{"compound": "O vacancy near the interface of HfO2/SiO2 on the (001) surface of Si", "system": "0.9 Å inside the amorphous HfO2 layer from interface 3 (second SiO2/HfO2 boundary), 2 Hf and 1 Si neighbours bonded", "method": "hybrid DFT (HSE06)", "remark": "one site in one model; one charge is only metastable; this method missed its lab check", "vertical level above valence band of Si (charge +1 to 0) [eV]": 1.40, "relaxation energy after the vertical transition (charge +1 to 0) [eV]": 1.68, "mass-weighted displacement ΔQ between the charge states (+1/0) [amu^½ Å]": 6.5}